{"formula": "reidite (ZrSiO4)", "sg": "I41/a", "case": "(001) surface, 13.1 Å film", "xc": "HSE06@PBE", "calculated band gap [eV]": 6.3, "observed": "bulk ZrSiO4 (amorphous): band gap = 6.0 eV"}
{"formula": "ordered TiPtGe0.5Si0.5", "sg": "No. 115", "case": "neutral point defect V_Ti (site 1 of 2), biaxially strained by -0.75% in the (001) plane, supercell of 48 atoms, pure-element chemical potentials", "xc": "SevenNet-0 (machine-learned potential)", "formation energy [eV]": 1.9}
{"formula": "As3Sn4", "sg": "No. 166", "case": "neutral point defect V_As (site 1 of 2), tin-rich, 28 atoms/cell", "xc": "LAK", "remark": "doubtful: it includes the strain energy of another functional's geometry", "formation energy [eV]": 1.2}
{"formula": "NbSSe", "sg": "P-3m1", "case": "sheet, 1 layer", "xc": "GGA-PBE", "calculated band gap [eV]": 0.0}
{"formula": "LaYTaNbO8", "sg": "C2", "xc": "GGA-PBEsol", "hole mass (harmonic mean over directions) [m_e]": 1.957, "energy of mixing from LaYNb2O8 and LaYTa2O8 in the C2 structure [meV/atom]": 0.007}
{"formula": "Ge2Sn", "sg": "No. 164", "case": "(11-20) facet, 6.3 Å layer with hydrogen surface passivation", "xc": "GGA-PBEsol", "distance between the film's outermost nuclei other than H [Å]": 4.297, "shortest distance between two atoms other than H [Å]": 2.445}
{"formula": "HfWO4", "sg": "P4/mmm", "case": "(101) surface, 11.4 Å film", "xc": "GGA-PBEsol", "mean distance to the nearest neighbour [Å]": 2.071, "distance between the film's outermost nuclei [Å]": 10.37, "shortest distance between two atoms [Å]": 1.946}
{"formula": "AlCu", "sg": "No. 194", "case": "point defect Pd_Cu, 1/18 substitution", "xc": "GGA-PBEsol", "substitution energy [eV]": -1.5}
{"formula": "ordered Hf1.75Ti0.25CN", "sg": "No. 25", "case": "neutral point defect N_i, 32-atom supercell, referenced to the pure elements", "xc": "MACE-MPA-0 (machine-learned potential)", "formation energy [eV]": 2.3}
{"formula": "BO4Sb", "sg": "No. 141", "case": "(110) facet, film 8.9 angstroms in thickness", "xc": "r2SCAN+D3(BJ)-ATM", "ionization energy [eV]": 8.5}
{"formula": "antifluorite lithium telluride", "sg": "No. 225", "case": "(111) facet, film 3.7 angstroms in thickness", "xc": "PBE+D3(BJ)+SOC", "electron affinity [eV]": 1.6}
{"formula": "Ge2Si", "sg": "P3m1", "case": "In substituting for Ge (site 6 of 8), 3.12% In", "xc": "GGA-PBE", "lattice constant a [Å]": 4.018, "lattice constant c [Å]": 19.64, "mean distance from the doped site to its 4 nearest neighbours [Å]": 2.561, "change in volume per atom [%]": 0.973}